With SCAN+rVV10, we obtain for Cu$_2$Au$_3$Sn [Cmmm, orthorhombic] (remark: doubtful: it includes the strain energy of another functional's geometry) an enthalpy of formation of -0.03 eV per atom.

Calculations on Ni2AgPb [I4/mmm] with RPA@r2SCAN (remark: doubtful: it includes the strain energy of another functional's geometry) yield an enthalpy of formation of 0.15 eV per atom.

Experimentally, GeSe (Pnma) has a formation enthalpy of -50.3 kJ/mol (298.15 K). With HSE06, we obtain for rock-salt GeSe (remark: doubtful: it includes the strain energy of another functional's geometry) an enthalpy of formation of -0.15 eV per atom.

Calculations on Y3MoO6 [R-3] with PBEsol (remark: doubtful: a missing or small moment may come from starting with too little spin, or none) yield an enthalpy of formation of -3.08 eV per atom.